Computed values

Compound & Symmetry & Case & Functional & Result \\
\hline
Sr$_{2}$LaCoMnO$_{7}$ & I4mm & Va$_{\mathrm{Sr}}^{0}$ (9-fold site), 48 atoms/cell & GGA-PBEsol & density of states within about 0.4 eV of the Fermi energy 0.419 states/eV per atom; largest atomic spin magnetic moment 2.436 μB \\
TaTi$_{2}$C$_{2}$Si & P$\bar{3}$m1 & C$_{\mathrm{i}}^{0}$, 48 atoms/cell & r²SCAN & density of states within about 0.4 eV of the Fermi energy 0.266 states/eV per atom \\